GeSbSe glass (atomic ratio Ge:Sb:Se = 20:10:70)
functional: r2SCAN with HSE06's shift
remark: a learned potential made the glass
refractive index n at λ = 1550 nm: 2.652